{"compound": "substitutional Mg on an Ga site with added H near the amorphous HfO2/amorphous InGa3Zn2O8 interface", "system": "a-InGa3Zn2O8 side of interface 1, d = 2.9 Å", "method": "HISS", "remark": "one site in one model; shallow levels aren't counted", "lowest-formation-energy charge state with the Fermi level at the valence band edge of amorphous InGa3Zn2O8 [e]": 2, "charge state of lowest formation energy at the conduction band minimum of amorphous InGa3Zn2O8 [e]": 0.00}
{"compound": "O-deficient site (V_O) with 2 H added, close to the a-Al2O3/a-InGa3Zn2O8 interface", "system": "a-InGa3Zn2O8 side of interface 1, d = 2.6 Å", "method": "r2SCAN", "remark": "one site in one model; shallow levels aren't counted; the passivant doesn't stay bonded at the defect; includes a wider rearrangement of the stack; its depth differs with its charge", "lowest-formation-energy charge state with the Fermi level at the valence band edge of amorphous InGa3Zn2O8 [e]": 4, "charge state of lowest formation energy at the conduction band minimum of amorphous InGa3Zn2O8 [e]": 2}